## monoclinic Tl₂RuBr₆ (C2/m)
r²SCAN+rVV10 results
DOS effective mass md* of the conduction band: 3.5 mₑ
NC (300 K): 1.7e+20 cm⁻³
energy offset of the next same-spin conduction band: 0.00 eV
hole effective mass mh*: 2.6 mₑ
DOS effective mass m*_DOS (holes): 3.5 mₑ
NV (300 K): 1.6e+20 cm⁻³

## trigonal La₃PtGa₅O₁₄ (P321)
r²SCAN results
DOS effective mass md* of the conduction band: 13 mₑ
NC (300 K): 1.2e+21 cm⁻³
E_CB2 − E_CB1: 0.04 eV
hole effective mass mh*: 3.1 mₑ
DOS effective mass m*_DOS (holes): 7.9 mₑ
NV (300 K): 5.5e+20 cm⁻³

## orthorhombic CaHf(PO₄)₂ (Pnma)
r²SCAN results
DOS effective mass md* of the conduction band: 11 mₑ
NC (300 K): 9.2e+20 cm⁻³
E_CB2 − E_CB1: 0.00 eV
hole effective mass mh*: 3.3 mₑ
DOS effective mass m*_DOS (holes): 5.6 mₑ
NV (300 K): 3.4e+20 cm⁻³

## monoclinic MnFeCl₅ (C2/c)
r²SCAN+U+rVV10 results
DOS effective mass md* of the conduction band: 3.7 mₑ
NC (300 K): 1.8e+20 cm⁻³
energy offset of the next same-spin conduction band: 0.01 eV
energy of the opposite-spin conduction band minimum above the CBM: 2.70 eV
hole effective mass mh*: 1.1 mₑ
DOS effective mass m*_DOS (holes): 0.88 mₑ

## KZn2TlSb2 (P-3m1)
r²SCAN+rVV10 results
DOS effective mass md* of the conduction band: 0.61 mₑ
NC (300 K): 1.2e+19 cm⁻³
E_CB2 − E_CB1: 0.64 eV
hole effective mass mh*: 0.43 mₑ
DOS effective mass m*_DOS (holes): 0.97 mₑ
NV (300 K): 2.4e+19 cm⁻³

## CsRbPdSe2 (Imm2)
r²SCAN+rVV10 results
DOS effective mass md* of the conduction band: 3.0 mₑ
NC (300 K): 1.3e+20 cm⁻³
E_CB2 − E_CB1: 2.27 eV
hole effective mass mh*: 1.3 mₑ
DOS effective mass m*_DOS (holes): 1.4 mₑ
NV (300 K): 4.4e+19 cm⁻³

## monoclinic barium metasilicate (BaSiO₃) (C2/c)
r²SCAN results
DOS effective mass md* of the conduction band: 0.48 mₑ
NC (300 K): 8.3e+18 cm⁻³
E_CB2 − E_CB1: 1.11 eV
hole effective mass mh*: 14 mₑ
DOS effective mass m*_DOS (holes): 13 mₑ
NV (300 K): 1.2e+21 cm⁻³

## PuHfO3 (Pnma)
r²SCAN results
DOS effective mass md* of the conduction band: 2.6 mₑ
NC (300 K): 1.1e+20 cm⁻³
energy offset of the next same-spin conduction band: 0.00 eV
hole effective mass mh*: 13 mₑ
DOS effective mass m*_DOS (holes): 12 mₑ
NV (300 K): 1.1e+21 cm⁻³

## monoclinic boron disulfide (BS₂) (P2₁/c)
r²SCAN+rVV10 results
DOS effective mass md* of the conduction band: 2.3 mₑ
NC (300 K): 8.9e+19 cm⁻³
E_CB2 − E_CB1: 0.00 eV
hole effective mass mh*: 2.9 mₑ
DOS effective mass m*_DOS (holes): 4.5 mₑ
NV (300 K): 2.4e+20 cm⁻³

## C6H8N2O2 (P-1)
r²SCAN+rVV10 results
DOS effective mass md* of the conduction band: 7.9 mₑ
NC (300 K): 5.6e+20 cm⁻³
E_CB2 − E_CB1: 0.03 eV
hole effective mass mh*: 4.3 mₑ
DOS effective mass m*_DOS (holes): 5.2 mₑ
NV (300 K): 3e+20 cm⁻³

## orthorhombic Fr₂Mn₃S₄ (Ibam)
r²SCAN+rVV10 results
DOS effective mass md* of the conduction band: 3.2 mₑ
NC (300 K): 1.4e+20 cm⁻³
energy offset of the next same-spin conduction band: 0.01 eV
hole effective mass mh*: 5.3 mₑ
DOS effective mass m*_DOS (holes): 8.1 mₑ
NV (300 K): 5.8e+20 cm⁻³

## hexagonal Sm₂OSeF₂ (P6₃/m)
r²SCAN results
DOS effective mass md* of the conduction band: 1.6 mₑ
NC (300 K): 5.1e+19 cm⁻³
E_CB2 − E_CB1: 0.10 eV
hole effective mass mh*: 2.9 mₑ
DOS effective mass m*_DOS (holes): 5.9 mₑ
NV (300 K): 3.6e+20 cm⁻³

## monoclinic TlHfSe₂F (P2₁/m)
r²SCAN+rVV10 results
DOS effective mass md* of the conduction band: 2.5 mₑ
NC (300 K): 1e+20 cm⁻³
E_CB2 − E_CB1: 0.33 eV
hole effective mass mh*: 1.1 mₑ
DOS effective mass m*_DOS (holes): 2.7 mₑ
NV (300 K): 1.1e+20 cm⁻³

## monoclinic C₅H₅N₅O₅ (C2/c)
r²SCAN+rVV10 results
DOS effective mass md* of the conduction band: 4.1 mₑ
NC (300 K): 2.1e+20 cm⁻³
E_CB2 − E_CB1: 0.35 eV
hole effective mass mh*: 15 mₑ
DOS effective mass m*_DOS (holes): 17 mₑ
NV (300 K): 1.7e+21 cm⁻³

## Tm2S3 (R-3c)
r²SCAN results
DOS effective mass md* of the conduction band: 4.2 mₑ
NC (300 K): 2.2e+20 cm⁻³
E_CB2 − E_CB1: 0.00 eV
hole effective mass mh*: 1.2 mₑ
DOS effective mass m*_DOS (holes): 1.3 mₑ
NV (300 K): 3.8e+19 cm⁻³

## triclinic manganese(II) sulfate (MnSO₄) (P1̄)
r²SCAN+U results
DOS effective mass md* of the conduction band: 0.79 mₑ
NC (300 K): 1.8e+19 cm⁻³
energy offset of the next same-spin conduction band: 0.70 eV
energy of the opposite-spin conduction band minimum above the CBM: 0.47 eV
hole effective mass mh*: 3.7 mₑ
DOS effective mass m*_DOS (holes): 3.1 mₑ

## trigonal Cs₃ClF₂ (P3̄m1)
r²SCAN+rVV10 results
DOS effective mass md* of the conduction band: 0.53 mₑ
NC (300 K): 9.6e+18 cm⁻³
E_CB2 − E_CB1: 0.76 eV
hole effective mass mh*: 11 mₑ
DOS effective mass m*_DOS (holes): 15 mₑ
NV (300 K): 1.5e+21 cm⁻³

## anti-bixbyite calcium nitride
r²SCAN results
DOS effective mass md* of the conduction band: 0.31 mₑ
NC (300 K): 4.4e+18 cm⁻³
E_CB2 − E_CB1: 1.16 eV
hole effective mass mh*: 8.2 mₑ
DOS effective mass m*_DOS (holes): 14 mₑ
NV (300 K): 1.3e+21 cm⁻³

## orthorhombic Al₂Se₂S (Imm2)
r²SCAN+rVV10 results
DOS effective mass md* of the conduction band: 0.43 mₑ
NC (300 K): 7.1e+18 cm⁻³
E_CB2 − E_CB1: 0.87 eV
hole effective mass mh*: 1.2 mₑ
DOS effective mass m*_DOS (holes): 2.0 mₑ
NV (300 K): 6.9e+19 cm⁻³

## monoclinic beryllium phosphate (Be₃(PO₄)₂) (C2/c)
r²SCAN results
DOS effective mass md* of the conduction band: 0.53 mₑ
NC (300 K): 9.7e+18 cm⁻³
E_CB2 − E_CB1: 0.89 eV
hole effective mass mh*: 7.5 mₑ
DOS effective mass m*_DOS (holes): 11 mₑ
NV (300 K): 9.7e+20 cm⁻³

## hexagonal SrPdTe (P6₃/mmc)
r²SCAN+rVV10 results
DOS effective mass md* of the conduction band: 0.079 mₑ
NC (300 K): 5.6e+17 cm⁻³
E_CB2 − E_CB1: 0.50 eV
hole effective mass mh*: 0.17 mₑ
DOS effective mass m*_DOS (holes): 0.34 mₑ
NV (300 K): 5e+18 cm⁻³

## monoclinic Li₂MgRuO₄ (P2/m)
r²SCAN results
DOS effective mass md* of the conduction band: 3.3 mₑ
NC (300 K): 1.5e+20 cm⁻³
energy offset of the next same-spin conduction band: 0.24 eV
hole effective mass mh*: 2.8 mₑ
DOS effective mass m*_DOS (holes): 6.5 mₑ
NV (300 K): 4.1e+20 cm⁻³

## monoclinic Na₂CuHgF₆ (P2₁/c)
r²SCAN results
DOS effective mass md* of the conduction band: 7.2 mₑ
NC (300 K): 4.8e+20 cm⁻³
energy offset of the next same-spin conduction band: 0.00 eV
energy of the opposite-spin conduction band minimum above the CBM: 0.35 eV
hole effective mass mh*: 9.0 mₑ
DOS effective mass m*_DOS (holes): 5.5 mₑ

## monoclinic Rb₂AcUTe₄ (P2/m)
r²SCAN+rVV10 results
DOS effective mass md* of the conduction band: 0.46 mₑ
NC (300 K): 7.8e+18 cm⁻³
energy offset of the next same-spin conduction band: 0.03 eV
energy of the opposite-spin conduction band minimum above the CBM: 0.24 eV
hole effective mass mh*: 4.6 mₑ
DOS effective mass m*_DOS (holes): 2.6 mₑ